DFT results

When ZnPdLaSi2 (I-4m2, tetragonal) is calculated with r²SCAN, the stiffness matrix element C11 is 190 GPa, the stiffness matrix element C12 is 60.8 GPa, the stiffness matrix element C13 is 81.1 GPa, the stiffness matrix element C33 is 192 GPa, the stiffness matrix element C44 is 84.2 GPa and the stiffness matrix element C66 is 55.0 GPa.
When double perovskite lanthanum cobalt manganite (P21/c, monoclinic) is calculated with r2SCAN+U, the stiffness matrix element C11 is 287 GPa, the stiffness matrix element C12 is 122 GPa, the stiffness matrix element C13 is 134 GPa, the stiffness matrix element C22 is 235 GPa, the stiffness matrix element C23 is 98.8 GPa and the stiffness matrix element C33 is 267 GPa.
When Ti2HfC3 (Immm, orthorhombic) is calculated with r²SCAN, the stiffness matrix element C44 is 177 GPa, the stiffness matrix element C55 is 197 GPa and the stiffness matrix element C66 is 184 GPa.
When Ti5Si (Cmmm) is calculated with r²SCAN, the stiffness matrix element C44 is 75.0 GPa, the stiffness matrix element C55 is 74.4 GPa and the stiffness matrix element C66 is 77.5 GPa.
When Pt5Fe (C2/m, monoclinic) is calculated with r²SCAN, the stiffness matrix element C11 is 333 GPa, the stiffness matrix element C12 is 206 GPa, the stiffness matrix element C13 is 212 GPa, the stiffness matrix element C22 is 391 GPa, the stiffness matrix element C23 is 158 GPa and the stiffness matrix element C33 is 389 GPa.
We ran r²SCAN on NbAlBa4O8 (Cmmm, orthorhombic) and found that its stiffness matrix element C11 is 218 GPa, its stiffness matrix element C12 is 75.7 GPa, its stiffness matrix element C13 is 39.6 GPa, its stiffness matrix element C22 is 179 GPa, its stiffness matrix element C23 is 72.7 GPa and its stiffness matrix element C33 is 218 GPa.
When Sc4Mg3Hf (P4/mmm) is calculated with r²SCAN, the stiffness matrix element C11 is 112 GPa, the stiffness matrix element C12 is 9.2 GPa, the stiffness matrix element C13 is 48.0 GPa, the stiffness matrix element C33 is 70.6 GPa, the stiffness matrix element C44 is 59.3 GPa and the stiffness matrix element C66 is 19.7 GPa.
We ran r²SCAN on Sn7Y2La (Cmmm, orthorhombic) and found that its stiffness matrix element C44 is 33.3 GPa, its stiffness matrix element C55 is 57.3 GPa and its stiffness matrix element C66 is 35.2 GPa.
When C2H7N3O3 (Pna21, orthorhombic) is calculated with r2SCAN+rVV10, the stiffness matrix element C44 is 7.5 GPa, the stiffness matrix element C55 is 22.4 GPa and the stiffness matrix element C66 is 11.1 GPa.
When Zr2ScAs (Cmcm, orthorhombic) is calculated with r²SCAN, the stiffness matrix element C11 is 167 GPa, the stiffness matrix element C12 is 48.3 GPa, the stiffness matrix element C13 is 89.7 GPa, the stiffness matrix element C22 is 147 GPa, the stiffness matrix element C23 is 70.8 GPa and the stiffness matrix element C33 is 175 GPa.
When TiNiSi-type AlPdDy is calculated with r²SCAN, the stiffness matrix element C44 is 63.0 GPa, the stiffness matrix element C55 is 22.6 GPa and the stiffness matrix element C66 is 31.4 GPa.
When GaGeTe3 (Cmc21, orthorhombic) is calculated with r2SCAN+rVV10 (remark: elastically unstable), the stiffness matrix element C11 is 61.3 GPa, the stiffness matrix element C12 is 27.2 GPa, the stiffness matrix element C13 is 23.3 GPa, the stiffness matrix element C22 is 31.7 GPa, the stiffness matrix element C23 is 9.1 GPa and the stiffness matrix element C33 is 89.3 GPa.
When Cs2GeSe3 (C2/m, monoclinic) is calculated with r2SCAN+rVV10, the stiffness matrix element C46 is 0.5 GPa.
When RhMg3Y (P21/m, monoclinic) is calculated with r²SCAN, the stiffness matrix element C46 is -3.1 GPa.
When NH4B6PO10(OH)4·H2O (P-1, triclinic) is calculated with r2SCAN+rVV10, the stiffness matrix element C44 is 26.9 GPa, the stiffness matrix element C55 is 22.5 GPa, the stiffness matrix element C66 is 18.4 GPa, the stiffness matrix element C14 is -8.5 GPa, the stiffness matrix element C15 is 10.3 GPa and the stiffness matrix element C16 is -10.7 GPa.
When ZrSrSi2O7 (C2, monoclinic) is calculated with r²SCAN, the stiffness matrix element C11 is 287 GPa, the stiffness matrix element C12 is 86.7 GPa, the stiffness matrix element C13 is 103 GPa, the stiffness matrix element C22 is 190 GPa, the stiffness matrix element C23 is 119 GPa and the stiffness matrix element C33 is 212 GPa.
When V6Cr2Al (C2/m) is calculated with r²SCAN, the stiffness matrix element C46 is 13.3 GPa.
When PbCs4O4 (P21/c, monoclinic) is calculated with r2SCAN+rVV10, the stiffness matrix element C11 is 48.5 GPa, the stiffness matrix element C12 is 23.1 GPa, the stiffness matrix element C13 is 23.8 GPa, the stiffness matrix element C22 is 38.6 GPa, the stiffness matrix element C23 is 12.0 GPa and the stiffness matrix element C33 is 41.6 GPa.
When RhNi2Zr (P4/mmm, tetragonal) is calculated with r²SCAN, the stiffness matrix element C11 is 304 GPa, the stiffness matrix element C12 is 162 GPa, the stiffness matrix element C13 is 144 GPa, the stiffness matrix element C33 is 268 GPa, the stiffness matrix element C44 is 121 GPa and the stiffness matrix element C66 is 109 GPa.
We ran r²SCAN on SnPd2Ca (Pmmn, orthorhombic) and found that its stiffness matrix element C44 is 4.5 GPa, its stiffness matrix element C55 is 20.9 GPa and its stiffness matrix element C66 is 38.6 GPa.
When AlZnAu2Ba (I-4m2, tetragonal) is calculated with r²SCAN, the stiffness matrix element C11 is 84.1 GPa, the stiffness matrix element C12 is 52.4 GPa, the stiffness matrix element C13 is 50.1 GPa, the stiffness matrix element C33 is 64.6 GPa, the stiffness matrix element C44 is 28.4 GPa and the stiffness matrix element C66 is 5.4 GPa.
When MgNiSnO4 (Imma) is calculated with r2SCAN+U, the stiffness matrix element C11 is 236 GPa, the stiffness matrix element C12 is 86.3 GPa, the stiffness matrix element C13 is 127 GPa, the stiffness matrix element C22 is 306 GPa, the stiffness matrix element C23 is 126 GPa and the stiffness matrix element C33 is 211 GPa.
When C11H16ClNO2 (P-1, triclinic) is calculated with r2SCAN+rVV10, the stiffness matrix element C44 is 5.7 GPa, the stiffness matrix element C55 is 5.7 GPa, the stiffness matrix element C66 is 4.2 GPa, the stiffness matrix element C14 is -1.2 GPa, the stiffness matrix element C15 is -2.1 GPa and the stiffness matrix element C16 is 1.9 GPa.
When Na2CdPO4F (Pnma, orthorhombic) is calculated with r²SCAN, the stiffness matrix element C11 is 98.0 GPa, the stiffness matrix element C12 is 48.4 GPa, the stiffness matrix element C13 is 48.3 GPa, the stiffness matrix element C22 is 157 GPa, the stiffness matrix element C23 is 60.9 GPa and the stiffness matrix element C33 is 137 GPa.
We ran r²SCAN on Co8Ca3B6 (Fmmm, orthorhombic) and found that its stiffness matrix element C11 is 337 GPa, its stiffness matrix element C12 is 93.1 GPa, its stiffness matrix element C13 is 110 GPa, its stiffness matrix element C22 is 273 GPa, its stiffness matrix element C23 is 127 GPa and its stiffness matrix element C33 is 356 GPa.
When Pt2NiMo (I4/mmm, tetragonal) is calculated with r²SCAN, the stiffness matrix element C11 is 367 GPa, the stiffness matrix element C12 is 245 GPa, the stiffness matrix element C13 is 216 GPa, the stiffness matrix element C33 is 412 GPa, the stiffness matrix element C44 is 156 GPa and the stiffness matrix element C66 is 196 GPa.
When Tl2Rh3S2 (R-3m, rhombohedral) is calculated with r²SCAN, the stiffness matrix element C11 is 175 GPa, the stiffness matrix element C12 is 75.0 GPa, the stiffness matrix element C13 is 52.3 GPa, the stiffness matrix element C33 is 143 GPa, the stiffness matrix element C44 is 36.5 GPa and the stiffness matrix element C14 is -5.5 GPa.
We ran r²SCAN on SnPtRuSc (I-4m2, tetragonal) and found that its stiffness matrix element C11 is 267 GPa, its stiffness matrix element C12 is 132 GPa, its stiffness matrix element C13 is 132 GPa, its stiffness matrix element C33 is 265 GPa, its stiffness matrix element C44 is 88.2 GPa and its stiffness matrix element C66 is 126 GPa.
When CdCu2SiTe2S2 (C2, monoclinic) is calculated with r²SCAN, the stiffness matrix element C44 is 36.5 GPa, the stiffness matrix element C55 is 24.6 GPa, the stiffness matrix element C66 is 37.8 GPa, the stiffness matrix element C15 is -12.3 GPa, the stiffness matrix element C25 is 1.8 GPa and the stiffness matrix element C35 is 7.9 GPa.
When NbCaO3 (Imma, orthorhombic) is calculated with r²SCAN, the stiffness matrix element C44 is 62.8 GPa, the stiffness matrix element C55 is 93.0 GPa and the stiffness matrix element C66 is 51.6 GPa.
When Pd2KO3 (R-3m, rhombohedral) is calculated with r²SCAN, the stiffness matrix element C11 is 150 GPa, the stiffness matrix element C12 is 58.6 GPa, the stiffness matrix element C13 is 34.6 GPa, the stiffness matrix element C33 is 98.5 GPa, the stiffness matrix element C44 is 17.6 GPa and the stiffness matrix element C14 is 3.0 GPa.
When Al5As3S3 (Pmm2) is calculated with r²SCAN, the stiffness matrix element C11 is 124 GPa, the stiffness matrix element C12 is 12.5 GPa, the stiffness matrix element C13 is 35.1 GPa, the stiffness matrix element C22 is 112 GPa, the stiffness matrix element C23 is 33.0 GPa and the stiffness matrix element C33 is 75.8 GPa.